ScBiFe2O6 (C2/m) | MACE-MPA-0 (machine-learned potential) | K_0: 140 GPa